{"formula": "H abstraction from adsorbed AlH3(N(CH3)3), giving AlH2(N(CH3)3)* + H*, on Cu(111)", "xc": "optB88-vdW//rev-vdW-DF2", "remark": "this method puts whole depositions too far uphill", "ΔEr (each adsorbed species calculated separately) [eV]": -0.09}
{"formula": "sinoite (disilicon dinitride oxide)", "case": "substitutional Ni impurity at the Si site (Ni(Si)), growth conditions chosen to minimise the dopant's formation energy, chemical potentials of -0.02 eV (Ni) and -1.69 eV (Si) referenced to the elements", "xc": "r²SCAN with HSE06 band edges", "remark": "an unsure finite-size correction; not checked against measurements", "formation energy in the -3 charge state with the Fermi level at the valence band maximum [eV]": 17.39}
{"formula": "O vacancy with added S near the amorphous HfO2/amorphous In2O3 interface", "case": "at a depth of 1.0 Å in amorphous HfO2 from interface 1", "xc": "HISS", "remark": "one site in one model; a metastable level in HSE06; the same calculation in HSE06 missed its lab check", "(+4/+3) charge transition level above the a-In2O3 VBM [eV]": 2.10, "(+3/+2) charge transition level above the a-In2O3 VBM [eV]": 0.85, "(+1/0) charge transition level above the a-In2O3 VBM [eV]": 1.04}
{"formula": "bare RuAl(110)", "case": "surface Ru atom (bonded to H, 6 Al and 4 Ru; 0.1 Å above the adsorbate-free surface's top heavy atom) beside intact adsorbed SiMe4, coverage 1.00 per nm²", "xc": "r²SCAN ΔSCF on r²SCAN+rVV10 geometries", "remark": "its lab check passed, but had no case like this", "Ru 3d5/2 BE shift from the substrate signal [eV]": -0.07, "initial-state contribution to the Ru 3d5/2 core-level shift relative to the substrate peak [eV]": 0.05, "final-state contribution to the Ru 3d5/2 core-level shift relative to the substrate peak [eV]": -0.12}
{"formula": "gaseous AuMe", "case": "name: methylgold", "xc": "binary-encounter-Bethe (BEB) theory on Hartree-Fock orbitals with an ωB97M-V threshold", "remark": "not checked against measurements; Hartree-Fock's electronic state may differ from DFT's", "peak value of the total electron ionisation cross-section Q_ion [Å²]": 9.20, "E(σ_max) for electron-impact ionization [eV]": 74}
{"formula": "a-In–Ga–Zn–O with cation ratio In:Ga:Zn = 5:1:3", "case": "In atom (bonded to 5 O; 3.44 Å from the defect) at an O vacancy holding one H (charge +1; as H on metal; the missing O was bonded to 3 In and 1 Zn; nearest metals In at 2.0 Å, In at 2.2 Å, Zn at 2.2 Å, In at 2.7 Å and In at 3.5 Å)", "xc": "HSE06 on r²SCAN geometries", "remark": "such values missed their lab check, which had only other elements; a learned potential made the glass", "¹¹⁵In nuclear quadrupole coupling constant (C_Q) [MHz]": -124}
{"formula": "amorphous InGaZnO4 (cooled at 3 K/ps)", "case": "O atom (neighbours Ga at 1.87 Å (which has 4 O), Zn at 2.13 Å (4 O), In at 2.27 Å (5 O), In at 2.53 Å (4 O); 1.94 Å from the defect) at an O vacancy (charge +1; the missing O was bonded to 2 In and 1 Zn; nearest metals In at 2.0 Å, In at 2.1 Å, Zn at 2.1 Å, Ga at 2.9 Å and Zn at 3.4 Å)", "xc": "DFT-r2SCAN", "remark": "a learned potential made the glass; this form is never the stable one in HSE06", "s-orbital spin population in the atom's PAW sphere [electrons]": 0.008, "atomic p spin population (PAW sphere) [electrons]": 0.031}
{"formula": "a-In–Ga–Zn–O with cation ratio In:Ga:Zn = 4:1:1", "case": "O atom (bonded to 2 In and 1 Ga at 1.82 to 2.17 Å), non-defective cell, melt-quench realization 3", "xc": "LAK on r²SCAN geometries", "remark": "such values missed their lab check; a learned potential made the glass", "C_Q (e²qQ/h) of ¹⁷O [MHz]": 4.72}
{"formula": "ordered Ga0.125Al0.875N", "sg": "Cm", "case": "substitutional Fe impurity at the Al site (Fe(Al)), alloy with ordered site occupancy, 2a crystallographic site with 4 adjacent nitrogen atoms, 1.90 Å away on average", "xc": "DFT-r2SCAN", "minimum Fe–N interatomic distance in charge state -1 [Å]": 2.03, "off-centre displacement of the Fe atom at charge -1 [Å]": 0.02}
{"formula": "Si (silicon)", "case": "vacancy–F defect pair (V(Si)–F(i)), most stable geometry for each charge state", "xc": "DFT-HSE06", "E_f(strained) − E_f(unstrained) for q = +1 at EF = E_VBM, hydrostatic ΔV/V0 = -1.5% [meV]": -34, "change in defect formation energy at +2% biaxial strain in the (001) plane, most favorable orientation, charge state +1, Fermi level at the VBM [meV]": 44}
{"formula": "asymmetric 35.4° grain boundary (1 -4 1)/(-11 -4 5) (Σ27) in CsCl-type RhAl", "xc": "r²SCAN + Landauer transport", "remark": "this method missed its lab check on pure metals' clean boundaries", "RA product [fΩ m²]": 3.39, "mean electron reflectivity seen from the (1 -4 1) grain [%]": 60.7, "mean electron reflectivity seen from the (-11 -4 5) grain [%]": 58.9, "Landauer conductance per unit cross-sectional area [×10¹⁵ S/m²]": 0.1765}
{"formula": "gaseous Ga(allyl)2⁻", "case": "anion of: bis(allyl)gallium", "xc": "ωB97M-V//ωB97X-D3(BJ)", "spin multiplicity of the ground state": 1}
{"formula": "TiCl4 on a-HfO2 with 6.7 F per nm²", "case": "undissociated, 0.84 molecules/nm²", "xc": "HSE06-D3//r²SCAN+rVV10", "remark": "not checked against measurements; one small patch, and a learned potential made the glass; the surface is metastable, as it has a lower form; a bond of the surface opens", "E_ads (negative for stable adsorption) [eV]": -1.57}
{"formula": "TiN (titanium mononitride)", "sg": "Fm-3m", "case": "free-standing [100] nanowire (d = 0.59 nm), Ti6N6 per period, 12 atoms in total", "xc": "DFT-r2SCAN", "remark": "this method missed its lab check on elements' work functions", "electron work function [eV]": 2.59}
{"formula": "gaseous GaCl2(OCH2CF3)", "case": "name: dichloro(2,2,2-trifluoroethoxo)gallium", "xc": "PBE0-D3(BJ)//ωB97X-D3(BJ)", "remark": "not checked against measurements", "IP_vert [eV]": 10.94, "adiabatic IP [eV]": 10.18, "adiabatic electron affinity (EA_a) [eV]": 1.91, "vertical detachment energy (VDE) of the anion [eV]": 3.57}
{"formula": "bare Mo(110)", "case": "one impact of a neutral 25 eV F atom, incident along the normal, aimed at a point 0.1 Å from the highest Mo atom, on a line that passes 0.10 Å from Mo at the top and 1.47 Å from Mo 2.1 Å below the top, slab at 0 K, depths below the host's highest atom, negative above it", "xc": "r²SCAN molecular dynamics", "remark": "one trajectory, not a mean", "projectile dNN (t = 0.5 fs) [Å]": 3.06, "projectile dNN (t = 4.3 fs) [Å]": 2.43, "projectile dNN (t = 7.9 fs) [Å]": 1.79, "projectile dNN (t = 12.8 fs) [Å]": 1.16, "projectile dNN (t = 19.7 fs) [Å]": 2.07, "projectile dNN (t = 24.8 fs) [Å]": 2.95}